Pb₄CGe₃ (P3m1) | HSE06 (remark: without LO-TO splitting) | highest optical phonon frequency at Γ 468 cm-1